CuZnSi<sub>2</sub>O<sub>6</sub> (C2/c, no. 15) by r2SCAN -> atomic volume 11 Å³ per atom
ScTaNb<sub>4</sub> (P-1, no. 2) by r2SCAN -> incompressibility 141 GPa
Sc8IrPd2 (C2/m) by r2SCAN -> modulus of rigidity 31.4 GPa, Young's modulus (Y) 84.2 GPa, Poisson's ratio (μ) 0.34, calculated density 5.57 g/cm3, bulk modulus under hydrostatic loading 87.6 GPa, universal anisotropy index A^U 0.24
TiNbSnB (P-6m2) by r2SCAN -> Im ε<sub>inter</sub> at ħω = 0.5 eV 53, Im ε<sub>inter</sub> at ħω = 0.75 eV 37, Im ε<sub>inter</sub> at ħω = 1 eV 29, Im ε<sub>inter</sub> at ħω = 1.25 eV 23, Im ε<sub>inter</sub> at ħω = 1.5 eV 19, Im ε<sub>inter</sub> at ħω = 2 eV 20
Mg<sub>3</sub>Ag<sub>2</sub>Au (P-3m1, no. 164) by r2SCAN -> Im ε<sub>inter</sub> at ħω = 0.5 eV 33, Im ε<sub>inter</sub> at ħω = 0.75 eV 15, Im ε<sub>inter</sub> at ħω = 1 eV 20, Im ε<sub>inter</sub> at ħω = 1.25 eV 16, Im ε<sub>inter</sub> at ħω = 1.5 eV 17, Im ε<sub>inter</sub> at ħω = 2 eV 20
Hf<sub>4</sub>NbC<sub>5</sub> (R-3m, no. 166) by r2SCAN -> unscreened free-carrier plasma energy ħω_p 4.06 eV, smallest principal Drude plasma energy ħω_p 3.71 eV, energy of the lowest-lying plasmon 21.83 eV, solar absorptance at zero transmittance 53 %, light transmittance τ<sub>v</sub> of a 10 nm layer 33 %, energy width ΔE of the hyperbolic window 0.00 eV
C5H15B10IO2 (P-1) by r2SCAN+rVV10 -> average partial charge on carbon by Bader partitioning -0.11 e, average partial charge on hydrogen by Bader partitioning -0.33 e, average partial charge on boron by Bader partitioning 0.81 e, average partial charge on oxygen by Bader partitioning -1.18 e, average partial charge on iodine by Bader partitioning -0.30 e
K<sub>2</sub>U<sub>3</sub>WO<sub>12</sub> (P-1, no. 2) by HSE06 -> largest absolute integrated magnetization in any U atomic sphere 0.89 μ_B